According to r2SCAN, Li4CrN3 [#73] has a net magnetic moment μ of 0.1 μB/atom. At the PBE level, MgS2O7 [#15] shows a net magnetic moment μ of 0.0 μB/atom. According to r2SCAN, Fe2Co [#164] has a net magnetic moment μ of 2.4 μB/atom. At the r2SCAN+rVV10 level, olivine-type Mn2SiSe4 shows a net magnetic moment μ of 0.0 μB/atom. According to r2SCAN+rVV10, K2CrSe2 [#72] has a net magnetic moment μ of 0.0 μB/atom. According to r2SCAN, PaRhZn [#187] has a net magnetic moment μ of 0.0 μB/atom. At the PBE level, Cs5GdO3S [#1] shows a net magnetic moment μ of 0.7 μB/atom. According to PBE, AuOCl [#148] has a net magnetic moment μ of 0.0 μB/atom. According to r2SCAN, LiRuO3 [#182] has a net magnetic moment μ of 0.0 μB/atom. According to PBEsol, TlAuSe [#63] has a net magnetic moment μ of 0.0 μB/atom. According to r2SCAN, Ba2BiUO6 [#148] has a net magnetic moment μ of 0.0 μB/atom. According to HSE06+D3, Fe2O3 [#12] has a net magnetic moment μ of 0.0 μB/atom. As measured, Fe2O3 (γ) has a saturation moment per atom of 0.46 μB (0 K). According to r2SCAN, TaPdB [#63] has a net magnetic moment μ of 0.0 μB/atom. According to r2SCAN, Sr2CoO3F [#41] has a net magnetic moment μ of 0.0 μB/atom. According to PBEsol, Cs2Mo3AsS2 [#38] has a net magnetic moment μ of 0.0 μB/atom. At the r2SCAN+rVV10 level, KAl(SO4)2 [#147] shows a net magnetic moment μ of 0.0 μB/atom.